Calculated properties

At the SevenNet-0 (machine-learned potential) level, TiCo3Ni5 (Imm2, #44) shows a formation energy of -0.2 eV per atom.

At the GGA-PBEsol level, a CsPbAs(010) slab (R3m, #160) (slab thickness = 15.3 Å) shows a surface energy of 0.3 J/m².

At the HISS level, CsHgInCl6 (P312) shows a mean electron effective mass of 0.67 electron masses.

At the r2SCAN+D3(BJ) level, a 2D sheet of ScPoBr (Pmmn, #59) (layer number N = 1) shows a formation energy of -1.5 eV per atom.